Calculated properties

1. silicon (100) surface (2×1) whose dimers each carry one hydrogen atom and one OH group, with all the groups on the same side of the row, O atom (in O3Ru; bonded to Ru, and to Si of the surface; accepting an H bond from O) of reacted RuO4 (split into O2Ru (on Si) and 2 × O (on Si)), areal coverage of 0.85 per square nanometer: r2SCAN+rVV10 (remark: other products may be lower) d(O–Ru) 2.08 Å, adsorbate–surface O–Si bond length 1.63 Å, H···A distance as acceptor A in O–H···A 1.80 Å, height h above the top non-H atom of the adsorbate-free slab -0.3 Å
2. Ru(0001)-(2×2) with 0.25 ML of O in hcp sites, surface O atom (bonded to Ru, and to Si of the adsorbate; 0.8 Å above the adsorbate-free surface's top heavy atom) beside reacted SiH2(NMe2)2 (split into C4H12N2Si (on O and Ru) and 2 × H (on Ru)), areal coverage of 0.99 per square nanometer: r2SCAN+rVV10 (remark: other products may be lower) d(O–Ru) 2.02 Å, bond length between surface O and adsorbate Si 1.62 Å